Simulation summary

When Sc2Rh4Zn2B (I4/mmm) is calculated with MACE-MPA-0 (machine-learned potential), the C44 is 11.26 GPa and the VRH Poisson's ratio is 0.399.

We ran MACE-MPA-0 (machine-learned potential) on NiGa2 (P4/mmm) and found that its C44 is 38.15 GPa, its VRH Poisson's ratio is 0.312, its polycrystalline longitudinal sound velocity is 4.598 km s⁻¹, its transverse acoustic velocity v_T in polycrystalline form is 2.404 km s⁻¹ and its θ_D^el is 320.7 K.

When Ta2RuCo3 (R-3m) is calculated with PET-OMat-S (machine-learned potential), the C44 is 104.5 GPa, the VRH Poisson's ratio is 0.304, the polycrystalline longitudinal sound velocity is 5.379 km s⁻¹, the transverse acoustic velocity v_T in polycrystalline form is 2.857 km s⁻¹ and the θ_D^el is 400.2 K.

We ran Stillinger-Weber (force field) on Cd2HgTe3 (P3m1) and found that its C44 is 16.25 GPa, its VRH Poisson's ratio is 0.315, its polycrystalline longitudinal sound velocity is 3.173 km s⁻¹, its transverse acoustic velocity v_T in polycrystalline form is 1.650 km s⁻¹ and its θ_D^el is 169.9 K.

When Sn2SeO5 (P-421c) is calculated with SevenNet-0 (machine-learned potential), the C44 is 11.44 GPa, the VRH Poisson's ratio is 0.243, the polycrystalline longitudinal sound velocity is 2.516 km s⁻¹, the transverse acoustic velocity v_T in polycrystalline form is 1.467 km s⁻¹ and the θ_D^el is 181.3 K.

We ran MACE-MPA-0 (machine-learned potential) on Fe7Mn3 (P3m1) and found that its C44 is 63.47 GPa, its VRH Poisson's ratio is 0.322, its polycrystalline longitudinal sound velocity is 6.191 km s⁻¹, its transverse acoustic velocity v_T in polycrystalline form is 3.175 km s⁻¹ and its θ_D^el is 485.5 K.

When LiGeP (R3m) is calculated with PET-OMat-S (machine-learned potential), the C44 is 25.23 GPa, the VRH Poisson's ratio is 0.135, the polycrystalline longitudinal sound velocity is 4.939 km s⁻¹, the transverse acoustic velocity v_T in polycrystalline form is 3.208 km s⁻¹ and the θ_D^el is 394.2 K.

We ran MACE-MPA-0 (machine-learned potential) on Zr4MoN5 (R-3m) and found that its C44 is 129.0 GPa, its VRH Poisson's ratio is 0.315, its polycrystalline longitudinal sound velocity is 7.095 km s⁻¹, its transverse acoustic velocity v_T in polycrystalline form is 3.687 km s⁻¹ and its θ_D^el is 537.8 K.

We ran MACE-MPA-0 (machine-learned potential) on Mn7Sn (I4/mmm) (remark: not the ground state) and found that its C44 is 85.53 GPa, its VRH Poisson's ratio is 0.262, its polycrystalline longitudinal sound velocity is 4.929 km s⁻¹, its transverse acoustic velocity v_T in polycrystalline form is 2.798 km s⁻¹ and its θ_D^el is 399.7 K.

When PtCo2 (Fd-3m) is calculated with GGA-PBEsol, the C44 is 97.07 GPa, the largest on-site spin moment is 1.773 μ_B, the VRH Poisson's ratio is 0.349, the polycrystalline longitudinal sound velocity is 4.986 km s⁻¹, the transverse acoustic velocity v_T in polycrystalline form is 2.399 km s⁻¹ and the θ_D^el is 350.4 K.

We ran PET-OMAD-S (machine-learned potential) on Nb2Mg (I4/mmm) and found that its C44 is 45.52 GPa, its VRH Poisson's ratio is 0.346, its polycrystalline longitudinal sound velocity is 4.546 km s⁻¹, its transverse acoustic velocity v_T in polycrystalline form is 2.208 km s⁻¹ and its θ_D^el is 277.6 K.

When Hf2Ir3CuSi4 (P-4m2) is calculated with PET-OMat-S (machine-learned potential), the C44 is 50.65 GPa, the VRH Poisson's ratio is 0.409, the polycrystalline longitudinal sound velocity is 4.465 km s⁻¹, the transverse acoustic velocity v_T in polycrystalline form is 1.752 km s⁻¹ and the θ_D^el is 237.1 K.

We ran BEEF-vdW on Rb2CdPbTe4 (I-42m) and found that its C44 is 5.10 GPa, its VRH Poisson's ratio is 0.282, its polycrystalline longitudinal sound velocity is 2.159 km s⁻¹, its transverse acoustic velocity v_T in polycrystalline form is 1.190 km s⁻¹ and its θ_D^el is 115.5 K.

We ran r²SCAN on AuIn3P2Te2 (P-4m2) and found that its C44 is 29.01 GPa, its VRH Poisson's ratio is 0.329, its polycrystalline longitudinal sound velocity is 3.776 km s⁻¹, its transverse acoustic velocity v_T in polycrystalline form is 1.908 km s⁻¹ and its θ_D^el is 206.4 K.

We ran GGA-PBEsol on TiRh2Al (Fm-3m) (constrained to the TiCo2Al lattice) and found that its C44 is 167.0 GPa and its VRH Poisson's ratio is 0.424.

When ZrMnNi6 (P4/mmm) is calculated with MACE-MPA-0 (machine-learned potential), the C44 is 115.8 GPa, the VRH Poisson's ratio is 0.296, the polycrystalline longitudinal sound velocity is 6.064 km s⁻¹, the transverse acoustic velocity v_T in polycrystalline form is 3.262 km s⁻¹ and the θ_D^el is 468.1 K.

When Sr3Mg4La (P4/mmm) is calculated with PET-OMat-S (machine-learned potential), the C44 is 20.87 GPa, the VRH Poisson's ratio is 0.233, the polycrystalline longitudinal sound velocity is 3.688 km s⁻¹, the transverse acoustic velocity v_T in polycrystalline form is 2.177 km s⁻¹ and the θ_D^el is 219.5 K.

When TiFePt2 (I4/mmm) is calculated with EAM (force field), the C44 is 90.77 GPa, the VRH Poisson's ratio is 0.371, the polycrystalline longitudinal sound velocity is 4.618 km s⁻¹, the transverse acoustic velocity v_T in polycrystalline form is 2.092 km s⁻¹ and the θ_D^el is 288.9 K.

When Li8Sn (I4/mmm) is calculated with PET-OMat-S (machine-learned potential), the C44 is 10.96 GPa, the VRH Poisson's ratio is 0.319, the polycrystalline longitudinal sound velocity is 4.184 km s⁻¹, the transverse acoustic velocity v_T in polycrystalline form is 2.158 km s⁻¹ and the θ_D^el is 269.8 K.

We ran SevenNet-l3i5 (machine-learned potential) on Ca2AlO4 (I4/mmm) and found that its C44 is 45.99 GPa, its VRH Poisson's ratio is 0.332, its polycrystalline longitudinal sound velocity is 7.659 km s⁻¹, its transverse acoustic velocity v_T in polycrystalline form is 3.842 km s⁻¹ and its θ_D^el is 563.5 K.

We ran PET-MAD-S 1.6 (machine-learned potential) on Cd4SSeTe2 (I-42m) and found that its C44 is 19.03 GPa, its VRH Poisson's ratio is 0.361, its polycrystalline longitudinal sound velocity is 3.370 km s⁻¹, its transverse acoustic velocity v_T in polycrystalline form is 1.569 km s⁻¹ and its θ_D^el is 167.5 K.

When Co7Au (Fm-3m) (constrained to the Co7Cu lattice) is calculated with BEEF-vdW, the C44 is 167.1 GPa, the largest on-site spin moment is 1.654 μ_B and the VRH Poisson's ratio is 0.319.

We ran PET-OMAD-S (machine-learned potential) on Ca3YPt4 (I4/mmm) and found that its C44 is 41.23 GPa, its VRH Poisson's ratio is 0.338, its polycrystalline longitudinal sound velocity is 3.503 km s⁻¹, its transverse acoustic velocity v_T in polycrystalline form is 1.732 km s⁻¹ and its θ_D^el is 212.3 K.

When W5TaNi2 (P-4m2) is calculated with PET-OMat-S (machine-learned potential), the C44 is 71.98 GPa, the VRH Poisson's ratio is 0.317, the polycrystalline longitudinal sound velocity is 4.956 km s⁻¹, the transverse acoustic velocity v_T in polycrystalline form is 2.566 km s⁻¹ and the θ_D^el is 345.6 K.

We ran EAM (force field) on NiAgPd3Al (P-6m2) and found that its C44 is 4.40 GPa and its VRH Poisson's ratio is 0.440.

When PbP2O6F2 (P-3) is calculated with SevenNet-0+D3(BJ) (machine-learned potential) (remark: doubtful: it relaxed to a cell whose proportions differ from the given one's by over 8%), the C44 is 6.40 GPa and the VRH Poisson's ratio is 0.165.

We ran MACE-MPA-0 (machine-learned potential) on Zr2CrAu (P4/mmm) (constrained to the Zr2MoAu lattice) and found that its C44 is 24.86 GPa, its VRH Poisson's ratio is 0.360, its polycrystalline longitudinal sound velocity is 3.526 km s⁻¹, its transverse acoustic velocity v_T in polycrystalline form is 1.647 km s⁻¹ and its θ_D^el is 206.1 K.

We ran PET-OMAD-S (machine-learned potential) on Y2Zn2Pb (P4/mbm) and found that its C44 is 48.27 GPa, its VRH Poisson's ratio is 0.251, its polycrystalline longitudinal sound velocity is 3.833 km s⁻¹, its transverse acoustic velocity v_T in polycrystalline form is 2.210 km s⁻¹ and its θ_D^el is 258.6 K.

When KPbF3 (Pm-3m) is calculated with TPSS, the C44 is 6.90 GPa, the VRH Poisson's ratio is 0.341, the polycrystalline longitudinal sound velocity is 3.696 km s⁻¹, the transverse acoustic velocity v_T in polycrystalline form is 1.815 km s⁻¹ and the θ_D^el is 215.0 K.

We ran MACE-MPA-0 (machine-learned potential) on YCoOsGe2 (I-4m2) and found that its C44 is 59.00 GPa, its VRH Poisson's ratio is 0.304, its polycrystalline longitudinal sound velocity is 4.703 km s⁻¹, its transverse acoustic velocity v_T in polycrystalline form is 2.497 km s⁻¹ and its θ_D^el is 322.3 K.

We ran r²SCAN on In4NSb3 (I-42m) and found that its C44 is 32.08 GPa, its VRH Poisson's ratio is 0.309, its polycrystalline longitudinal sound velocity is 3.865 km s⁻¹, its transverse acoustic velocity v_T in polycrystalline form is 2.033 km s⁻¹ and its θ_D^el is 220.4 K.

We ran PET-OMat-S (machine-learned potential) on VCuCd2 (P4/mmm) (remark: not the ground state) and found that its C44 is 47.00 GPa, its VRH Poisson's ratio is 0.312, its polycrystalline longitudinal sound velocity is 3.841 km s⁻¹, its transverse acoustic velocity v_T in polycrystalline form is 2.006 km s⁻¹ and its θ_D^el is 257.3 K.